Simulation summary

crystal & case & functional & remark & result \\
\hline
isolated neutral C–Cl diatomic system & spin-polarized (unrestricted), lowest state found & scalar-relativistic r²SCAN & - & N$_α$ − N$_β$ at R = 0.1 Å 3; N$_α$ − N$_β$ at R = 0.125 Å 3; N$_α$ − N$_β$ at R = 0.15 Å 3; N$_α$ − N$_β$ at R = 0.2 Å 3; N$_α$ − N$_β$ at R = 0.25 Å 1; N$_α$ − N$_β$ at R = 0.3 Å 1 \\
isolated neutral Ge–Re diatomic system & spin-polarized (unrestricted), lowest state found & scalar-relativistic Hartree-Fock & unlike r2SCAN's & N$_α$ − N$_β$ at R = 1.5 Å 5 \\
isolated neutral O–Ne diatomic system & spin-polarized (unrestricted), lowest state found & scalar-relativistic LDA & unlike r2SCAN's & N$_α$ − N$_β$ at R = 0.45 Å 2; N$_α$ − N$_β$ at R = 1.5 Å 0.00 \\
isolated neutral Cu–Y diatomic system & spin-polarized (unrestricted), lowest state found & scalar-relativistic Hartree-Fock & unlike r2SCAN's & N$_α$ − N$_β$ at R = 2.2 Å 2 \\